Computed values

We ran ωB97X-D3(BJ) on gaseous GeH2(GeH3) (name: (germyl)dihydridogermanium) and found that its Hirshfeld charge of the central Ge atom is 0.11 e, its Hirshfeld atomic charge of each terminal H bound to the Ge centre is -0.06 e, its Hirshfeld charge on the germyl ligand is 0.01 e, its Hirshfeld spin population on the central Ge atom is 0.80, its Hirshfeld spin population per terminal H on the central Ge is 0.04 and its Hirshfeld spin population on the germyl ligand is 0.12.
When gaseous Ge(GeH3)Cl3 (name: trichloro(germyl)germane) is calculated with ωB97X-D3(BJ), the Hirshfeld charge of the central Ge atom is 0.32 e, the Hirshfeld charge on the germyl ligand is 0.11 e and the Hirshfeld net atomic charge on each chlorine is -0.14 e.